Computed values

formula	symmetry	system	experimental value	theory	theoretical direct band gap [eV]
β-Ge3N4	-	initialized in the P63/m phase	-	HSE06	3.368
rhombohedral Cu2Ti3TeP6O24	No. 146	biaxial ε_∥ = -3%, (0001) plane	-	PBE0+D3(BJ)	2.988
trigonal Al2S3	No. 164	-	Al2S3 (P61): band gap 4.1 eV	PBE0	3.438
C	Fd-3m	+1.5% biaxial strain in the (001) plane	unstrained C (diamond, Fd-3m): smallest direct gap 7.3 eV	HSE06	6.600
monoclinic Cd2InAl3O8	No. 8	biaxial ε_∥ = +4.5%, (001) plane	-	HSE06@PBE	2.447
CdHgS2	Pmm2	-3% biaxial strain in the (100) plane, other dimensions held	-	GGA-PBE	0.252
LaScAl2O6	P4/mmm	-	-	GGA-PBEsol	2.441
trigonal Zr2S3Se	No. 156	-	-	PBE+D3(BJ)	1.008
orthorhombic Mg3PAs	No. 25	+3% biaxial strain parallel to (001), zero out-of-plane strain	-	GW (G0W0@PBE)	1.748
BiSbSeTe2	-	2D form	-	HSE06	1.496
tetragonal Hg2BrI	No. 107	-	-	rev-vdW-DF2	1.937
Ag6GeCrS8	Pm	+1% biaxial strain in the (010) plane	-	HSE06	0.983